Computed values

crystal & space group & case & functional & remark & result \\
\hline
tetragonal magnesium beryllium zinc selenide (MgBeZn$_2$Se$_4$) & I$\bar{4}$2m & - & DFT (LDA) & - & hole effective mass m$_h$* harmonically averaged over directions 0.309 m_0 \\
rhombohedral SrMg$_2$Sb$_2$O$_8$ & R$\bar{3}$ & - & AM05 & - & hole effective mass m$_h$* harmonically averaged over directions 2.604 m_0 \\
monoclinic C$_2$I$_4$O$_2$Pt$_2$ & C2/c & P = 4 GPa & r2SCAN+rVV10 & - & hole effective mass m$_h$* harmonically averaged over directions 1.435 m_0 \\
Zn3Al3Si2TaO14 & P321 & - & AK13 & doubtful & hole effective mass m$_h$* harmonically averaged over directions 5.632 m_0 \\
Pb3ZrTi2O9 & Pm & +0.8% uniaxial strain along [001] & DFT (PBEsol) & doubtful & hole effective mass m$_h$* harmonically averaged over directions 0.518 m_0 \\
orthorhombic yttrium scandium indium nitride (Y$_2$ScInN$_4$) & Cmmm & - & DFT (PBEsol) & - & hole effective mass m$_h$* harmonically averaged over directions 0.365 m_0; shear modulus (VRH average) 116.5 GPa; modulus of elasticity (Hill average) 286.6 GPa; Hill-averaged Poisson ratio 0.230; polycrystalline P-wave velocity 7.322 km/s \\
hexagonal SiAs$_2$O$_7$ & P6$_3$/m & - & DFT (r2SCAN) & - & hole effective mass m$_h$* harmonically averaged over directions 2.877 m_0 \\
chalcopyrite copper aluminum selenide & I$\bar{4}$2d & +3% (100) biaxial strain & DFT (r2SCAN) & - & hole effective mass m$_h$* harmonically averaged over directions 0.472 m_0; strain energy E$_s$ 10.07 meV per atom; mean in-plane stress (negative in compression) 2.477 GPa \\
orthorhombic CH$_4$N$_2$Se & P2$_1$2$_1$2 & - & HSE12s+SOC & doubtful & hole effective mass m$_h$* harmonically averaged over directions 1.238 m_0 \\
monoclinic SnSi$_4$C$_5$ & Cm & - & DFT (PBEsol) & - & hole effective mass m$_h$* harmonically averaged over directions 0.622 m_0 \\
monoclinic Li$_2$Sc$_2$SiS$_6$ & Cc & - & DFT (PBEsol) & doubtful & hole effective mass m$_h$* harmonically averaged over directions 1.698 m_0 \\
rhombohedral Ag$_6$AsPS$_6$ & R3 & P = 1.5 GPa & DFT (PBEsol) & - & hole effective mass m$_h$* harmonically averaged over directions 0.448 m_0 \\
RbCuC2 & P42/mmc & - & DFT (LDA) & doubtful: it relaxed to a cell whose proportions differ from the given one's by over 8% & hole effective mass m$_h$* harmonically averaged over directions 0.893 m_0; shear modulus (VRH average) 18.11 GPa; modulus of elasticity (Hill average) 47.54 GPa; single-crystal elastic constant C11 221.1 GPa; single-crystal elastic constant C12 11.72 GPa \\
Sn5S2SeTe2 & I4mm & - & DFT (r2SCAN) & doubtful: the gap is so narrow that the bands may be inverted & hole effective mass m$_h$* harmonically averaged over directions 0.234 m_0 \\
tetragonal zinc gallium aluminum sulfide (ZnGaAlS$_4$) & I$\bar{4}$ & +1.2% (001) biaxial strain & DFT (PBEsol) & - & hole effective mass m$_h$* harmonically averaged over directions 0.592 m_0; strain energy E$_s$ 1.014 meV per atom; mean in-plane stress (negative in compression) 0.744 GPa \\
Ca3HfZrO7 & I4mm & - & WC & - & hole effective mass m$_h$* harmonically averaged over directions 1.332 m_0 \\
rhombohedral CdAs$_2$S$_4$ & R$\bar{3}$m & - & vdW-DF-C09 & doubtful & hole effective mass m$_h$* harmonically averaged over directions 0.818 m_0 \\
orthorhombic BaSr$_3$SeTe$_3$ & Amm2 & - & GLLB-SC & - & hole effective mass m$_h$* harmonically averaged over directions 0.472 m_0 \\
tetragonal zirconium(IV) oxide & - & [100], [001] shear strain component = +2.25% & vdW-DF & doubtful & hole effective mass m$_h$* harmonically averaged over directions 1.596 m_0 \\
triclinic C$_{14}$H$_6$Br$_2$O$_2$ & P$\bar{1}$ & P = 2 GPa & rVV10 & doubtful & hole effective mass m$_h$* harmonically averaged over directions 3.672 m_0 \\
rhombohedral hafnium titanium nickel silicide (HfTiNi$_2$Si$_2$) & R3m & - & SCAN & - & hole effective mass m$_h$* harmonically averaged over directions 0.857 m_0 \\
triclinic C$_{20}$H$_{10}$N$_4$O$_2$ & P$\bar{1}$ & P = 4 GPa & SG4 & - & hole effective mass m$_h$* harmonically averaged over directions 2.356 m_0 \\
rhombohedral zinc gallium tin oxide (ZnGa$_2$SnO$_6$) & R3 & - & TASK & - & hole effective mass m$_h$* harmonically averaged over directions 1.984 m_0; median photon energy hν for optical transitions 11.55 eV \\
tetragonal Be$_2$Cd$_3$SSe$_4$ & I$\bar{4}$m2 & - & DFT (PBEsol) & - & hole effective mass m$_h$* harmonically averaged over directions 0.269 m_0; shear modulus (VRH average) 22.68 GPa; modulus of elasticity (Hill average) 60.79 GPa; single-crystal elastic constant C11 95.46 GPa; single-crystal elastic constant C12 34.54 GPa \\